1. CoNi$_{2}$InSb in No. 187, [1$\bar{1}$00] axis strained uniaxially by +1.5%: MACE-MPA-0 (machine-learned potential) atomic volume 15.7 Å3/atom
2. Zr$_{5}$BSn$_{3}$ in No. 193, [1$\bar{1}$00] axis strained uniaxially by +0.5%: DFT-PBEsol atomic volume 19.9 Å3/atom